Simulation summary

With r²SCAN+rVV10, we obtain for orthorhombic Sr$_2$Cu in Pnma a PDOS(E$_F$) of strontium 4d orbitals per eV per atom of Sr of 0.58 and a PDOS(E$_F$) of copper 3d orbitals per eV per atom of Cu of 0.038.
Calculations on monoclinic MnTiVSe$_2$S$_2$ in Cm with r²SCAN + spin-orbit coupling yield a local orbital moment on Mn with [−0.06 0.04 1] as the spin quantisation axis of 0.017 μB, a local orbital moment on Ti with [−0.06 0.04 1] as the spin quantisation axis of -0.002 μB, a local orbital moment on V with [−0.06 0.04 1] as the spin quantisation axis of -0.016 μB, a local orbital moment on Mn with [0.15 1 0.17] as the spin quantisation axis of 0.011 μB, a local orbital moment on Ti with [0.15 1 0.17] as the spin quantisation axis of 0.002 μB and a local orbital moment on V with [0.15 1 0.17] as the spin quantisation axis of -0.014 μB.
Calculations on conduction-band electrons in hexagonal SrTa$_4$O$_{11}$ in P6$_3$22 with r²SCAN + spin-orbit coupling yield a maximum S²σ/τ at 300 K of 8.8 ×10¹⁰ W/(m K² s), a maximum S²σ/τ at 600 K of 13 ×10¹⁰ W/(m K² s) and a maximum S²σ/τ at 900 K of 16 ×10¹⁰ W/(m K² s).
With r²SCAN, we obtain for the 197Au Mössbauer effect in tetragonal Na$_2$Bi$_5$AuO$_{11}$ in P4/mbm an Au quadrupole splitting of 3.30 mm/s, an electric field gradient (EFG) V$_{zz}$ at gold nuclei of 31.1 ×10²¹ V/m² and an EFG asymmetry parameter η at the Au site of 0.00.
With r²SCAN + spin-orbit coupling, we obtain for tetragonal Rh$_2$VAl in I4/mmm a MAE per unit volume of 0.37 MJ/m³, a magnetocrystalline energy of 0.13 meV per magnetic atom and a magnetic anisotropy field H$_K$ of 4.2 T.
With r²SCAN, we obtain for orthorhombic LaNi$_3$Ir$_2$ in Cmmm an electric field gradient (EFG) V$_{zz}$ at iridium nuclei of -22.8 ×10²¹ V/m² and an EFG asymmetry parameter η at the Ir site of 0.44.
With r²SCAN, we obtain for cubic Cr$_6$AlGe in Pm$\bar{3}$ (remark: The state that began with all its spins parallel has lost its moments, and lies 96 meV per spin above this order in r2SCAN, which is far less than parallel spins do in the model. So its spins don't follow the model, and none of these values can be relied on) a T$_N$ of 580 K and a speed of the fastest magnons of 160 km/s.
With r²SCAN, we obtain for monoclinic Cu$_2$Au$_2$Ge in C2/m an electric field gradient (EFG) V$_{zz}$ at gold nuclei of -11.6 ×10²¹ V/m² and an EFG asymmetry parameter η at the Au site of 0.53.
With HSE06, we obtain for F-43m AlP(111)A on F-43m GaAs(111)B, fit 3 (remark: not checked against measurements) a conduction band offset (film relative to the substrate) of -0.25 eV.
With DD-RSH-CAM, we obtain for a V$_{Sb}$ center in trigonal CaZn$_2$Sb$_2$ in P$\bar{3}$m1 (remark: further charges may be stable) a (-1/+1) charge transition level above the VBM of 0.37 eV, a (-1/+1) charge transition level below the CBM of 0.21 eV, a (-2/-1) charge transition level above the VBM of 0.38 eV, a (-2/-1) charge transition level below the CBM of 0.20 eV, a (-3/-2) charge transition level above the VBM of 0.56 eV and a (-3/-2) charge transition level below the CBM of 0.02 eV.
Calculations on Fm-3m Co2FeAl(111) on R-3m Ge4As2Te7(0001) with r²SCAN+rVV10 with HSE06 band edges (remark: this method failed a lab check: a barrier's change between two metals on one substrate) yield a φ$_{Bn}$ of -0.08 eV.
With HSE06 + spin-orbit coupling, we obtain for Cd4ZnO5 in R3m an undoped electrical conductivity over relaxation time along the a axis at 600 K of 0.00022 ×10¹⁸ per Ω m s, an undoped electrical conductivity over relaxation time along the a axis at 900 K of 0.012 ×10¹⁸ per Ω m s, an undoped electrical conductivity over relaxation time along the c axis at 600 K of 0.00021 ×10¹⁸ per Ω m s and an undoped electrical conductivity over relaxation time along the c axis at 900 K of 0.012 ×10¹⁸ per Ω m s.